Computed values

Compound, Space group, System, Functional, Result
Cr2PtB2, Immm, on the lattice of Cr2NiB2, DFT-r2SCAN, mean distance to the nearest neighbour 1.899 Å; mean distance from the Pt site to its 4 nearest neighbours 2.046 Å
LaNiSnSi, Cmcm, +1.8% shear strain between [100] and [010], DFT-r2SCAN, mean distance to the nearest neighbour 2.606 Å; shortest distance from Si to its first shell of neighbours 2.369 Å; longest distance from Si to its first shell of neighbours 2.384 Å
K2MnBr4, I4/mmm, on the lattice of Rb2MnBr4, DFT-HSE06, mean distance to the nearest neighbour 2.915 Å; mean distance from the K site to its 9 nearest neighbours 3.684 Å
SiN2, Pa-3, "+2.4% uniaxial strain along [001], other dimensions held", DFT-HSE06, mean distance to the nearest neighbour 1.603 Å; shortest distance from N to its first shell of neighbours 1.461 Å; longest distance from N to its first shell of neighbours 1.461 Å
Ti2SiGeO8, I-4m2, on the lattice of Hf2SiGeO8, DFT-r2SCAN, mean distance to the nearest neighbour 1.775 Å; mean distance from the Ti site to its 8 nearest neighbours 2.171 Å
CoCu4Ti7, Cmm2, on the lattice of CoCu4Al7, DFT-r2SCAN, mean distance to the nearest neighbour 2.422 Å; mean distance from the Ti site to its first shell of neighbours 2.698 Å
YScSe2O6F2, Pm, "+1.6% biaxial strain in the (010) plane, other dimensions held", DFT-r2SCAN, mean distance to the nearest neighbour 1.853 Å; shortest distance from Y to its first shell of neighbours 2.156 Å; longest distance from Y to its first shell of neighbours 2.379 Å
CoSe, R-3m, on the lattice of MnSe, DFT-PBEsol, mean distance to the nearest neighbour 2.649 Å; mean distance from the Co site to its 6 nearest neighbours 2.649 Å
BaMg5Ni2, Immm, on the lattice of BaMg5Au2, DFT-r2SCAN, mean distance to the nearest neighbour 2.791 Å; mean distance from the Ni site to its 7 nearest neighbours 2.733 Å
ZnMnAsO, P4/nmm, spins up-down-up-down, DFT-PBEsol, mean distance to the nearest neighbour 2.249 Å
FeAg9Zn2, P4/mmm, on the lattice of FePd9Zn2, DFT-PBEsol, mean distance to the nearest neighbour 2.712 Å; mean distance from the Ag site to its 12 nearest neighbours 2.716 Å
MnRh2Ga, Fm-3m, spins up-up-down-down, DFT-PBEsol, mean distance to the nearest neighbour 2.585 Å
V4Mn, R-3m, on the lattice of V4W, DFT-r2SCAN, mean distance to the nearest neighbour 2.559 Å; mean distance from the Mn site to its 8 nearest neighbours 2.585 Å
Sn3Si2, R-3m, "+2% biaxial strain in the (0001) plane, other dimensions held", DFT-r2SCAN, mean distance to the nearest neighbour 2.587 Å; shortest distance from Si to its first shell of neighbours 2.361 Å; longest distance from Si to its first shell of neighbours 2.679 Å
Cr3GaHfSe8, R3m, spins up-up-down, DFT-PBEsol, mean distance to the nearest neighbour 2.463 Å
Lu2GeTe, I-42d, on the lattice of In2GeTe, DFT-r2SCAN, mean distance to the nearest neighbour 2.707 Å; mean distance from the Lu site to its 4 nearest neighbours 2.778 Å
BiTiF6, R-3, "+1.5% uniaxial strain along [0001], other dimensions held", DFT-r2SCAN, mean distance to the nearest neighbour 2.015 Å; shortest distance from Bi to its first shell of neighbours 2.281 Å; longest distance from Bi to its first shell of neighbours 2.281 Å
Mg4Hg3Se3Te4, R3m, on the lattice of Cd4Hg3Se3Te4, DFT-r2SCAN, mean distance to the nearest neighbour 2.741 Å; mean distance from the Mg site to its 4 nearest neighbours 2.740 Å
CrMoIr2, P2/m, on the lattice of CrFeIr2, DFT-PBEsol, mean distance to the nearest neighbour 2.507 Å; mean distance from the Mo site to its 12 nearest neighbours 2.618 Å
VSn2S2Se4, C2/m, on the lattice of TaSn2S2Se4, r2SCAN+rVV10, mean distance to the nearest neighbour 2.562 Å; mean distance from the V site to its 6 nearest neighbours 2.564 Å
WCoCu, I4mm, on the lattice of WRuCu, DFT-r2SCAN, mean distance to the nearest neighbour 2.576 Å; mean distance from the Co site to its 14 nearest neighbours 2.784 Å
NbW2MoS8, P3m1, "+2.4% uniaxial strain along [1-100], other dimensions held", r2SCAN+rVV10, mean distance to the nearest neighbour 2.426 Å; shortest distance from S to its first shell of neighbours 2.416 Å; longest distance from S to its first shell of neighbours 2.463 Å
Cd2SeTe, P3m1, "+3% biaxial strain in the (11-20) plane, other dimensions held", DFT-HSE06, mean distance to the nearest neighbour 2.767 Å; shortest distance from Se to its first shell of neighbours 2.721 Å; longest distance from Se to its first shell of neighbours 2.783 Å
Ti2Mo2C3, R3m, on the lattice of Ti2Cr2C3, DFT-PBEsol, mean distance to the nearest neighbour 2.035 Å; mean distance from the Mo site to its first shell of neighbours 2.073 Å
H4Pb2CuO4Br2, P4mm, on the lattice of H4Pb2CuO4Cl2, DFT-r2SCAN, mean distance to the nearest neighbour 1.510 Å; mean distance from the Br site to its first shell of neighbours 2.435 Å
Ga4SeTe5, Imm2, on the lattice of Sb4SeTe5, DFT-PBEsol, mean distance to the nearest neighbour 2.932 Å; mean distance from the Ga site to its 6 nearest neighbours 3.087 Å
CoPt5, P4/mmm, on the lattice of CoAu5, DFT-PBEsol, mean distance to the nearest neighbour 2.769 Å; mean distance from the Pt site to its 12 nearest neighbours 2.844 Å
RbCdCl3, Pm-3m, on the lattice of RbMnCl3, DFT-r2SCAN, mean distance to the nearest neighbour 2.723 Å; mean distance from the Cd site to its 6 nearest neighbours 2.514 Å
Ag5Cd2, P-1, on the lattice of Ag5Zn2, DFT-r2SCAN, mean distance to the nearest neighbour 2.796 Å; mean distance from the Cd site to its 12 nearest neighbours 2.858 Å
Nb2Cu3Ni, P6_3/mmc, on the lattice of Nb2Cu3Al, DFT-PBEsol, mean distance to the nearest neighbour 2.536 Å; mean distance from the Ni site to its 6 nearest neighbours 2.442 Å
Mg3PbZn2S6, P1, on the lattice of Mg3HgZn2S6, DFT-PBEsol, mean distance to the nearest neighbour 2.386 Å; mean distance from the Pb site to its 4 nearest neighbours 2.768 Å
TaNb2Co8Al, R3m, "+1% uniaxial strain along [0001], other dimensions held", DFT-PBEsol, mean distance to the nearest neighbour 2.451 Å; shortest distance from Al to its first shell of neighbours 2.725 Å; longest distance from Al to its first shell of neighbours 2.858 Å